Simulation summary

compound & space group & theory & result \\
\hline
CdCaSe$_{2}$ & P-4m2, #115 & r2SCAN+rVV10 & volume 31.5 Å³ per atom \\
DyAuTl2 & I4/mmm & isotropic Eliashberg theory in r2SCAN & superconducting temperature by isotropic Eliashberg theory 1.6 K \\
Ag$_{3}$Mg$_{5}$(301) surface & I4/mcm, #140 & r2SCAN & surface energy 0.98 J/m² \\
β-NaFeO2-type cadmium germanium nitride & - & AMSET without the carriers' screening of phonons (r2SCAN's bands fitted to HSE06's, with spin-orbit coupling) & conductivity with 10¹⁹ electrons per cm³ at 600 K by AMSET 132 S/cm \\